DFT results

When NiPtGeSi (#11) is calculated with r2SCAN, the shear elastic modulus is 76 GPa and the elastic modulus (E) is 197 GPa.
We ran r²SCAN+rVV10 on CsTa3W4SnSb2 (C2/m) and found that its shear elastic modulus is 35 GPa and its elastic modulus (E) is 91 GPa.
When Mg3(AsO4)2 (P21/c) is calculated with r2SCAN, the shear elastic modulus is 39 GPa and the elastic modulus (E) is 100 GPa.
We ran r2SCAN on TiO$_2$ (titania) (#2) and found that its shear elastic modulus is 48 GPa and its elastic modulus (E) is 122 GPa. Experiment gives TiO2 (P42/mnm) a shear modulus of 111.5 GPa (polycrystal, 298 K, density 4250 kg/m3, read from graph). Experiment gives TiO2 (rutile, P42/mnm) a Young's modulus of 282 GPa (polycrystal, 298 K).